{"compound": "bimolecular gas-phase insertion step GeH2 + InF3 → In(GeH2F)F2", "method": "ωB97X-D3(BJ)", "In–F bond distance (reacting bond, first reactant) [Å]": 1.92, "Mayer bond order of the reacting In-F bond in the first reactant": 0.91, "q(In) (Hirshfeld, reactant 1) [e]": 0.99}
{"compound": "the product complex of the gas-phase ligand exchange AlF3 + In(CH3)3 → Al(CH3)F2 + In(CH3)2F", "system": "singlet", "method": "ωB97X-D3(BJ)", "In–F distance (bond formed in the reaction) [Å]": 2.23, "In-F MBO (bond formed on reaction)": 0.25}